Computed values

| Crystal | System | Method | Remark | Fermi level below the valence band edge (undoped host with as many holes in jellium) [eV] |
|---|---|---|---|---|
| InAs (F-43m) with Ge on 1.56% of the As sites (2.8×10²⁰ cm⁻³) | periodic array of neutral dopants, at the undoped r2SCAN+rVV10 lattice, no spin-orbit coupling | r²SCAN | not checked against measurements | 0.115 |